Crystal  Space group  System  Method  Remark  γ$_{surf}$ [J m-2]
MnFePdNi(11$\bar{2}$0)  P3m1  3.8 Å film  SevenNet-0 (machine-learned potential)  -  1.7
Ru<sub>2</sub>ErSi<sub>2</sub>  I4/mmm  (100) slab, 8.3 Å thick film  DFT (PBEsol)  -  2.4
Fe$_5$Si(11$\bar{2}$0)  P$\bar{3}$m1  7.9 Å film  DFT (r2SCAN)  doubtful: it includes the strain energy of another functional's geometry  2.3
PdNi$_2$(10$\bar{1}$0)  P$\bar{3}$m1  6.7 Å film  DFT (PBEsol)  -  2.1